{"compound": "Mg₂AsBr", "space_group": "R3m, No. 160", "system": "8 GPa", "method": "HSE06@PBE", "computed energy gap [eV]": 1.11}
{"compound": "ordered Ti₀.₅Zr₀.₅S₂", "space_group": "P-3m1, No. 164", "system": "-2.4% equibiaxial strain in (0001)", "method": "r2SCAN+D3(BJ)", "strain energy per atom [meV/atom]": 14.37, "average in-plane stress (tensile positive) [GPa]": -4.595}